At the PBE level, a neutral O self-interstitial in gallium oxide in P-1 (30 atoms/cell) shows a largest shift of a host atom of 0.488 Å.
At the PET-OMat-S (machine-learned potential) level, a MnCo(11-20) slab in P-6m2 (7.3 Å thin film) shows a surface energy of 2.8 J/m2.
At the r²SCAN level, an ordered Hf0.5Ti0.5Ge0.5Si1.5(100) slab in C2 (6.5 Å thin film) shows a mean distance to the nearest neighbour of 2.539 Å, a distance between the film's outermost nuclei of 4.714 Å and a shortest distance between two atoms of 2.454 Å.
At the PBE+D3(BJ) level, a neutral Se antisite on the Mo site in 2H-molybdenum diselenide in P6_3/mmc (24 atoms/cell) (remark: doubtful: the moment doesn't fit the electron count, so bands are partly filled on this k-mesh) shows a calculated widest gap near the Fermi level of 0.281 eV and a calculated gap between filled and empty levels of 0.000 eV. Measurements on undoped MoSe2 (2H, P63/mmc) find a band gap of 1.1 eV (bulk, indirect).
According to HSE06, the (001) surface of Mg2ZnO3 in Immm (13.6 Å film) has a calculated smallest direct gap of 2.847 eV.
According to PBEsol, an iridium oxide(100) slab in P4_2/mnm (4.5 Å thin film) has a work function of 6.0 eV.
At the PBEsol level, a neutral Si vacancy (site 1 of 2) in Si2SnGeO8 in Cmm2 (24-atom cell) (remark: doubtful: the moment doesn't fit the electron count, so bands are partly filled on this k-mesh) shows a net spin moment of the cell of 2.294 μB and a largest spin moment on one atom of 0.532 μB.
According to PBEsol, CrAu3 in Pm-3m has a density of states within about 0.2 eV of the Fermi level of 0.480 states/eV per atom, a mean Fermi velocity of 4.808 10⁵ m/s, a spin polarisation near the Fermi level of 5.36 %, a largest spin moment on one atom of 3.721 μB, a shear modulus (Hill average) of 31.37 GPa and a Young's modulus (Hill average) of 88.63 GPa.